Calculated properties

low-density a-InGaZnO₄ (ρ = 4.75 g/cm³), Ga atom (neighbours O at 1.81, 1.87 and 1.87 Å; H at 1.61 Å; nearest metal Zn at 3.03 Å; 1.61 Å from the defect) at an O vacancy holding one H (charge -1; as H on metal; the missing O was bonded to 2 Ga and 1 Zn; nearest metals Zn at 1.7 Å, Ga at 1.7 Å, Ga at 2.9 Å, Ga at 3.5 Å and In at 3.8 Å) by LAK ΔSCF on r²SCAN geometries (remark: not checked against measurements; a learned potential made the glass; metals trap two of the electrons, and in HSE06 such forms are almost never as stable as charge +1; without the cell's charged background, about 0.2 eV higher per unit of positive charge) -> Ga 2p XPS binding energy shift vs. the mean over Ga atoms in the defect-free film -0.24 eV
beta-Ga2O3 (C2/m), F on O's site next to interstitial H, charge 0, on the O site with 3 Ga at 1.84 to 1.94 Å, atom: Ga with 1 H at 1.61 Å, 3 O at 1.86 to 1.89 Å and 1 F at 2.08 Å, 1.6 Å from the defect by HSE06 ΔSCF on r²SCAN geometries (remark: such values missed their lab check, which had only other elements) -> Ga 2p XPS chemical shift vs. the equivalent site in the defect-free crystal -0.22 eV, Ga 2p BE shift referenced to the mean over Ga sites in the pristine host -0.18 eV
hexagonal gallium mononitride, Hf replacing Ga, charge +1, atom: Ga with 4 N at 1.94 to 1.97 Å, 3.3 Å from the defect by r²SCAN ΔSCF (remark: such values missed their lab check, which had only other elements) -> Ga 2p core-level binding energy shift from the defect-free crystal 0.46 eV, Ga 2p initial-state CLS vs. defect-free bulk 0.49 eV, final-state term of the Ga 2p CLS (referenced to the defect-free bulk) -0.03 eV
amorphous In-Ga-Zn-O (In:Ga:Zn = 4:2:3), Ga atom (neighbours O at 1.80, 1.83, 1.87 and 1.91 Å; nearest metal In at 2.93 Å), defect-free, quenched sample 6 by HSE06 ΔSCF on r²SCAN geometries (remark: not checked against measurements; a learned potential made the glass) -> Ga 2p XPS binding energy shift vs. the mean over Ga atoms in the defect-free film 0.10 eV